Simulation summary

Formula  Method  First reactant's reacting B–Br bond length [angstrom]  MBO(B–Br) for the reacting bond in the first reactant  Hirshfeld charge of B in the first reactant [e]  Length of the aluminum–carbon bond that reacts in the second reactant [angstrom]  MBO of the reacting Al–C bond in reactant 2  net atomic charge of Al in the second reactant from Hirshfeld analysis [e]
gas-phase ligand-exchange reaction BBr2CH3 + Al(CH3)3 → BBr(CH3)2 + Al(CH3)2Br  ωB97X-D3(BJ)  1.91  1.33  0.14  1.96  1.05  0.59